First-principles data

Crystal	Space group	Theory	Result
monoclinic MnFe$_2$CoB$_4$	No. 6	DFT-r2SCAN	energy above competing phases 33 meV/atom; states at Fermi level 0.42 per eV per atom
tetragonal Li$_2$Mn$_3$CuP$_3$	No. 129	DFT-r2SCAN	net magnetic moment 0.00 μB per atom